First-principles data

- tetragonal NiRh2Zr (P4/mmm, #123): r²SCAN ΔHf -0.6 eV per atom
- tetragonal Ir3Nb2Mg (P4/mmm, #123): r2SCAN+D3(BJ)-ATM ΔHf -0.6 eV per atom
- tetragonal PoAlGaS4 (I-4, #82): PET-MAD-S 1.6 (machine-learned potential) ΔHf -0.8 eV per atom
- rhombohedral InCdAsS (R3m, #160): PET-OMAD-S (machine-learned potential) ΔHf -0.4 eV per atom
- trigonal CdP2 (P-3m1, #164): LDA (remark: doubtful: it relaxed to a cell whose proportions differ from the given one's by over 8%) ΔHf 0.1 eV per atom
- cubic Bi3Rh4Mn4Sb (P-43m, #215): mBEEF (remark: doubtful: it includes the strain energy of another functional's geometry) ΔHf -0.3 eV per atom
- orthorhombic PtNb2Si2 (Immm, #71): LDA ΔHf -0.8 eV per atom
- orthorhombic ZnSrBaAs2 (Cmc2_1, #36): PET-OMat-S (machine-learned potential) ΔHf -1.0 eV per atom
- trigonal PtNaRbF6 (P312, #149): GGA-PBEsol ΔHf -2.1 eV per atom
- VGeP (P4/nmm): revTPSS (remark: doubtful: it includes the strain energy of another functional's geometry) ΔHf -0.4 eV per atom
- Y3Sc3PtSi2 (P-62m): HSE (remark: doubtful: it includes the strain energy of another functional's geometry) ΔHf -0.8 eV per atom
- CaAg2SiS4 (I-42m): LDA (remark: doubtful: it includes the strain energy of another functional's geometry) ΔHf -0.9 eV per atom
- rhombohedral IrFrF6 (R-3, #148): GGA-PBEsol ΔHf -1.9 eV per atom
- tetragonal LiSrO2 (P4/mmm, #123): RPA@r2SCAN ΔHf -2.1 eV per atom
- rhombohedral BiCaSrI (R3m, #160): HSE ΔHf -1.4 eV per atom
- tetragonal RhLa2Se (P4/mmm, #123): HSE ΔHf -1.5 eV per atom
- Pb2GeSn (Pmm2): r²SCAN ΔHf 0.2 eV per atom
- trigonal SnPb2Se3 (P-3m1, #164): LDA ΔHf -0.5 eV per atom
- triclinic Rb2SeSO5 (P1, #1): r2SCAN+rVV10 ΔHf -1.5 eV per atom
- SbSe5 (P2/m): LDA (remark: doubtful: it includes the strain energy of another functional's geometry) ΔHf 0.0 eV per atom
- orthorhombic WNbS4 (Amm2, #38): LDA (remark: doubtful: it includes the strain energy of another functional's geometry) ΔHf -1.1 eV per atom
- rhombohedral AlZnScO4 (R3m, #160): GGA-PBEsol ΔHf -2.8 eV per atom
- rhombohedral BiNaTe2 (R-3m, #166): HSE ΔHf -0.6 eV per atom
- Mg3WAs3 (Cmcm): OFR2 ΔHf -0.1 eV per atom
- monoclinic CdCu2GeSe2Te2 (C2, #5): r²SCAN (remark: doubtful: it includes the strain energy of another functional's geometry) ΔHf -0.3 eV per atom
- tetragonal SnCa4P (P4/mmm, #123): r²SCAN ΔHf -0.9 eV per atom
- tetragonal LiHfSc2 (P4/mmm, #123): OFR2 ΔHf 0.1 eV per atom
- rhombohedral TlNaS2 (R-3m, #166): GGA-PBEsol ΔHf -0.6 eV per atom
- rhombohedral ZnK4Sb2 (R-3m, #166): LDA ΔHf -0.4 eV per atom
- Sr2CdSi (Amm2): r²SCAN ΔHf -0.4 eV per atom
- tetragonal PtIrGe4 (P4/mmm, #123): MS0 ΔHf -0.4 eV per atom
- Cs2Li2SSe (P4mm): r²SCAN ΔHf -1.4 eV per atom